[r2SCAN+rVV10] Co(0001) with an adatom, added Co atom (originally bonded to 3 Co) carrying 1 PF3, 1.31 nm² cell (remark: a state may be metastable): Bader charge of the Co atom = 0.18 e, total Bader charge of the ligands = -0.06 e, outward displacement of the Co atom = 0.08 Å, length of the Co atom's shortest bond to the surface = 2.29 Å, number of the Co atom's remaining bonds to the surface = 3
[r2SCAN+rVV10] CoCl2(10-14) with a single CoCl2 unit added, added Co atom (originally bonded to 4 Cl) carrying 2 py (py = pyridine), cell area 1.49 nm²: Bader charge of the Co atom = 1.23 e, total Bader charge of the ligands = 0.19 e, outward displacement of the Co atom = 1.19 Å, length of the Co atom's shortest bond to the surface = 2.25 Å, number of the Co atom's remaining bonds to the surface = 2